formula; space group; case; theory; result
WMoTe4; -; sheet; PBEsol; workfunction 4.47 eV
Ga₃Al₃P₅As; Pmm2, #25; -; PBE; bulk modulus K 77 GPa
Cr₂SSe; P3m1, #156; -; SevenNet-0 (machine-learned potential); atomic volume 22.2 Å^3/atom
PtPdNi₂Ge₄; Pm, #6; -; LDA (VWN); density of states N(E) averaged over approximately EF ± 0.2 eV 0.286 states/eV per atom